First-principles data

MgO in Fm-3m, P on O's site, charge -1; r2SCAN meta-GGA (remark: such values missed their lab check, which had only other elements; the frozen core may make Mg's shifts 10 to 20% too large); Mg 2p core-electron binding energy shift ΔCEBE referenced to defect-free bulk (initial-state model, mean of 6 atoms at a distance of 2.3 Å from the defect centre) -0.74 eV